Crystal & Case & Functional & Remark & Quadrupole coupling C_Q of ¹⁷O [MHz] & Field-gradient asymmetry η \\
\hline
amorphous InGaZnO4 & O atom (bonded to 2 In, 1 Ga and 1 Zn; 2.96 Å from the defect) at interstitial H (charge -1; as a hydroxyl; nearest metals Ga at 2.4 Å, Ga at 2.5 Å, Zn at 2.8 Å, Ga at 2.9 Å and Ga at 3.1 Å) & r2SCAN & such values missed their lab check; a learned potential made the glass; metals trap two of the electrons, and in HSE06 such forms are almost never as stable as charge +1 & -3.34 & 0.25 \\